Simulation summary

[DFT-PBEsol] BeZnS2 in #8: Debye temperature from elastic constants = 468.6 K
[DFT-PBEsol] TaV5C4 in #12: Debye temperature from elastic constants = 630.9 K
[SevenNet-0 (machine-learned potential)] V2PdAu5 in #139: Debye temperature from elastic constants = 148.5 K
[DFT-PBEsol] Pt2AuCu in #166: Debye temperature from elastic constants = 257.6 K